DFT results

## amorphous HfO2 with 6.7 OH per nm², reaction ZrCl4 → ZrCl3* + Cl*, 1.19 nm² cell
r²SCAN+rVV10 results
remark: one patch of a glass that a learned potential made
Bader charge of the reacting Hf atom at the transition state: 2.69 e
Bader charge of the reacting O atom at the transition state: -1.30 e
Bader charge of the reacting Zr atom at the transition state: 2.54 e
Bader charge of the reacting Cl atom at the transition state: -0.76 e

## bare (0001) face of ruthenium, reaction Hf(NMe2)4 → Hf(NMe2)3* + NMe2* (Hf(NMe2)4 = tetrakis(dimethylamido)hafnium) at a full inhibitor layer of butanal (bound by butanal → C4H7O* + ½ H2; 3.8 per nm²), less one molecule per cell,, 1.57 nm² cell
r²SCAN+rVV10 results
remark: the inhibitors move aside, over an unknown barrier
Bader charge of the reacting Hf atom at the transition state: 2.51 e
Bader charge of the reacting N atom at the transition state: -1.06 e